| Compound | Symmetry | System | Theory | Remark | net magnetization [μB/atom] |
|---|---|---|---|---|---|
| orthorhombic CoAg | Cmmm, orthorhombic | - | GGA-PBE | - | 0.85 |
| trigonal Fe₃Co₁₀Pd | P3m1, trigonal | - | GGA-PBEsol | - | 1.65 |
| rhombohedral Bi₂FeAlO₆ | R3, rhombohedral | +2.4% [11̄00] uniaxial strain | SCAN | not the ground state | 0.50 |
| trigonal CuZnO₂ | P3m1, trigonal | - | rVV10 | - | 0.00 |
| Na2FeO4 | Cmcm | spins ferromagnetic | GGA-PBE | - | 0.29 |
| hexagonal Li₂MnV₃O₈ | P6₃mc, hexagonal | - | GGA-PBE | - | 0.57 |
| orthorhombic MgCoGeO₄ | Imma, orthorhombic | (010) plane strained biaxially by -0.5% | GGA-PBEsol | - | 0.00 |
| orthorhombic Mn₂HgSn₂ | Cmce, orthorhombic | - | GGA-PBE | - | 0.00 |